Relaxed structures from a DFT study of MoF6 adsorbed on bare Cu(100)

They can include metastable forms and reference structures, such as a clean host or a free molecule. Learned potentials proposed many of the starting structures, and made any amorphous part.

A slab (Cu64F6Mo), relaxed in r2SCAN+rVV10 with the first 32 atoms held:
71
Lattice="10.07 0 0 0 10.07 0 0 0 26" pbc="T T F"
Cu 1.259 1.259 5
Cu 3.776 1.259 5
Cu 6.294 1.259 5
Cu 8.811 1.259 5
Cu 1.259 3.776 5
Cu 3.776 3.776 5
Cu 6.294 3.776 5
Cu 8.811 3.776 5
Cu 1.259 6.294 5
Cu 3.776 6.294 5
Cu 6.294 6.294 5
Cu 8.811 6.294 5
Cu 1.259 8.811 5
Cu 3.776 8.811 5
Cu 6.294 8.811 5
Cu 8.811 8.811 5
Cu 0 0 6.78
Cu 2.518 0 6.78
Cu 5.035 0 6.78
Cu 7.553 0 6.78
Cu 0 2.518 6.78
Cu 2.518 2.518 6.78
Cu 5.035 2.518 6.78
Cu 7.553 2.518 6.78
Cu 0 5.035 6.78
Cu 2.518 5.035 6.78
Cu 5.035 5.035 6.78
Cu 7.553 5.035 6.78
Cu 0 7.553 6.78
Cu 2.518 7.553 6.78
Cu 5.035 7.553 6.78
Cu 7.553 7.553 6.78
Cu 6.292 1.249 8.562
Cu 1.262 1.278 8.591
Cu 3.77 1.267 8.578
Cu 8.818 1.264 8.578
Cu 1.269 3.777 8.619
Cu 3.755 3.776 8.599
Cu 6.294 3.776 8.557
Cu 8.825 3.777 8.578
Cu 1.262 6.275 8.591
Cu 3.77 6.287 8.577
Cu 6.292 6.304 8.562
Cu 8.818 6.289 8.578
Cu 1.255 8.812 8.558
Cu 3.783 8.812 8.564
Cu 6.298 8.812 8.574
Cu 8.804 8.812 8.566
Cu 5.034 0.001 10.302
Cu 7.554 0.002 10.308
Cu 5.063 2.518 10.293
Cu 7.531 2.514 10.289
Cu 10.037 2.476 10.341
Cu 5.064 5.035 10.292
Cu 7.531 5.039 10.289
Cu 10.037 5.077 10.342
Cu -0.001 7.57 10.299
Cu 2.516 7.582 10.293
Cu 5.034 7.552 10.302
Cu 7.554 7.551 10.308
Cu 2.516 10.041 10.293
Cu -0.001 10.053 10.299
Cu 2.554 2.474 10.371
Cu 2.555 5.079 10.37
F 0.085 3.782 12.152
F 2.36 2.491 12.431
F 2.362 5.065 12.43
Mo 1.464 3.78 13.574
F 0.56 2.409 14.407
F 0.57 5.154 14.41
F 2.857 3.778 14.78

A slab (Cu64F6Mo, net moment 1.4 μB), relaxed in r2SCAN+rVV10 with the first 32 atoms held:
71
Lattice="10.07 0 0 0 10.07 0 0 0 26" pbc="T T F"
Cu 1.259 1.259 5
Cu 3.776 1.259 5
Cu 6.294 1.259 5
Cu 8.811 1.259 5
Cu 1.259 3.776 5
Cu 3.776 3.776 5
Cu 6.294 3.776 5
Cu 8.811 3.776 5
Cu 1.259 6.294 5
Cu 3.776 6.294 5
Cu 6.294 6.294 5
Cu 8.811 6.294 5
Cu 1.259 8.811 5
Cu 3.776 8.811 5
Cu 6.294 8.811 5
Cu 8.811 8.811 5
Cu 0 0 6.78
Cu 2.518 0 6.78
Cu 5.035 0 6.78
Cu 7.553 0 6.78
Cu 0 2.518 6.78
Cu 2.518 2.518 6.78
Cu 5.035 2.518 6.78
Cu 7.553 2.518 6.78
Cu 0 5.035 6.78
Cu 2.518 5.035 6.78
Cu 5.035 5.035 6.78
Cu 7.553 5.035 6.78
Cu 0 7.553 6.78
Cu 2.518 7.553 6.78
Cu 5.035 7.553 6.78
Cu 7.553 7.553 6.78
Cu 6.292 1.248 8.56
Cu 1.261 1.282 8.594
Cu 3.768 1.268 8.578
Cu 8.821 1.267 8.58
Cu 1.268 3.776 8.621
Cu 3.751 3.776 8.598
Cu 6.293 3.777 8.556
Cu 8.828 3.776 8.58
Cu 1.261 6.271 8.593
Cu 3.768 6.285 8.577
Cu 6.293 6.306 8.56
Cu 8.821 6.287 8.58
Cu 1.256 8.811 8.556
Cu 3.783 8.811 8.564
Cu 6.298 8.812 8.574
Cu 8.802 8.812 8.563
Cu 5.035 0 10.301
Cu 7.555 0.002 10.308
Cu 5.065 2.517 10.29
Cu 7.525 2.513 10.286
Cu 5.067 5.036 10.29
Cu 7.526 5.041 10.286
Cu -0.001 7.574 10.297
Cu 2.515 7.583 10.293
Cu 5.035 7.553 10.301
Cu 7.554 7.552 10.308
Cu 0 10.049 10.297
Cu 2.516 10.039 10.293
Cu 2.559 2.468 10.377
Cu 10.033 2.464 10.357
Cu 2.561 5.083 10.376
Cu 10.034 5.089 10.356
F 0.035 3.776 12.036
F 2.408 2.518 12.389
F 2.407 5.043 12.386
Mo 1.427 3.781 13.549
F 0.581 2.308 14.249
F 0.577 5.257 14.237
F 2.738 3.784 14.872

A slab (Cu64F6Mo, net moment 1.1 μB), relaxed in rev-vdW-DF2 with the first 32 atoms held:
71
Lattice="10.204 0 0 0 10.204 0 0 0 26.3458" pbc="T T F"
Cu 1.276 1.276 5.066
Cu 3.826 1.276 5.066
Cu 6.378 1.276 5.066
Cu 8.928 1.276 5.066
Cu 1.276 3.826 5.066
Cu 3.826 3.826 5.066
Cu 6.378 3.826 5.066
Cu 8.928 3.826 5.066
Cu 1.276 6.378 5.066
Cu 3.826 6.378 5.066
Cu 6.378 6.378 5.066
Cu 8.928 6.378 5.066
Cu 1.276 8.928 5.066
Cu 3.826 8.928 5.066
Cu 6.378 8.928 5.066
Cu 8.928 8.928 5.066
Cu 0 0 6.87
Cu 2.551 0 6.87
Cu 5.102 0 6.87
Cu 7.653 0 6.87
Cu 0 2.551 6.87
Cu 2.551 2.551 6.87
Cu 5.102 2.551 6.87
Cu 7.653 2.551 6.87
Cu 0 5.102 6.87
Cu 2.551 5.102 6.87
Cu 5.102 5.102 6.87
Cu 7.653 5.102 6.87
Cu 0 7.653 6.87
Cu 2.551 7.653 6.87
Cu 5.102 7.653 6.87
Cu 7.653 7.653 6.87
Cu 1.278 1.295 8.7
Cu 3.82 1.284 8.687
Cu 6.377 1.266 8.672
Cu 8.935 1.28 8.687
Cu 1.286 3.827 8.728
Cu 3.804 3.827 8.708
Cu 6.378 3.827 8.666
Cu 8.942 3.827 8.688
Cu 1.278 6.358 8.7
Cu 3.82 6.37 8.687
Cu 6.376 6.388 8.672
Cu 8.935 6.373 8.687
Cu 1.271 8.929 8.667
Cu 3.834 8.929 8.673
Cu 6.381 8.929 8.683
Cu 8.921 8.929 8.676
Cu 5.101 0 10.436
Cu 7.654 0.001 10.442
Cu 7.632 2.547 10.423
Cu 5.131 2.551 10.425
Cu 5.131 5.102 10.425
Cu 7.632 5.106 10.423
Cu -0.001 7.67 10.433
Cu 2.55 7.683 10.425
Cu 5.101 7.653 10.436
Cu 7.654 7.652 10.442
Cu 0 10.187 10.433
Cu 2.55 10.175 10.425
Cu 2.587 2.507 10.5
Cu 10.171 2.509 10.47
Cu 2.587 5.146 10.5
Cu 10.171 5.145 10.47
F 0.09 3.824 12.309
F 2.407 2.525 12.586
F 2.404 5.13 12.586
Mo 1.497 3.826 13.74
F 0.604 2.436 14.582
F 0.6 5.215 14.58
F 2.908 3.828 14.952

A slab (Cu64F6Mo, net moment 1.3 μB), relaxed in vdW-DF2 with the first 32 atoms held:
71
Lattice="10.6168 0 0 0 10.6168 0 0 0 27.4118" pbc="T T F"
Cu 1.327 1.327 5.271
Cu 3.981 1.327 5.271
Cu 6.636 1.327 5.271
Cu 9.289 1.327 5.271
Cu 1.327 3.981 5.271
Cu 3.981 3.981 5.271
Cu 6.636 3.981 5.271
Cu 9.289 3.981 5.271
Cu 1.327 6.636 5.271
Cu 3.981 6.636 5.271
Cu 6.636 6.636 5.271
Cu 9.289 6.636 5.271
Cu 1.327 9.289 5.271
Cu 3.981 9.289 5.271
Cu 6.636 9.289 5.271
Cu 9.289 9.289 5.271
Cu 0 0 7.148
Cu 2.655 0 7.148
Cu 5.308 0 7.148
Cu 7.963 0 7.148
Cu 0 2.655 7.148
Cu 2.655 2.655 7.148
Cu 5.308 2.655 7.148
Cu 7.963 2.655 7.148
Cu 0 5.308 7.148
Cu 2.655 5.308 7.148
Cu 5.308 5.308 7.148
Cu 7.963 5.308 7.148
Cu 0 7.963 7.148
Cu 2.655 7.963 7.148
Cu 5.308 7.963 7.148
Cu 7.963 7.963 7.148
Cu 3.973 1.337 9.033
Cu 6.634 1.312 9.014
Cu 9.298 1.332 9.033
Cu 6.636 3.982 9.007
Cu 9.313 3.982 9.043
Cu 3.973 6.626 9.033
Cu 9.298 6.631 9.033
Cu 6.634 6.652 9.014
Cu 1.323 9.29 9.006
Cu 3.993 9.29 9.015
Cu 6.64 9.29 9.033
Cu 9.278 9.29 9.019
Cu 1.331 1.355 9.054
Cu 1.338 3.982 9.102
Cu 3.948 3.982 9.065
Cu 1.331 6.608 9.054
Cu 5.308 0 10.847
Cu 7.93 2.647 10.826
Cu 5.349 2.652 10.829
Cu 5.349 5.311 10.829
Cu 7.931 5.316 10.826
Cu 2.655 8.005 10.831
Cu 5.308 7.963 10.846
Cu 10.616 7.994 10.842
Cu 2.655 10.575 10.831
Cu 10.616 10.586 10.842
Cu 7.963 0 10.854
Cu 2.718 2.576 10.912
Cu 10.559 2.562 10.887
Cu 2.718 5.387 10.912
Cu 10.559 5.401 10.887
Cu 7.963 7.963 10.854
F 0.092 3.981 12.638
F 2.5 2.674 13.022
F 2.501 5.292 13.02
Mo 1.502 3.983 14.178
F 0.602 2.513 14.936
F 0.601 5.457 14.928
F 2.853 3.984 15.52
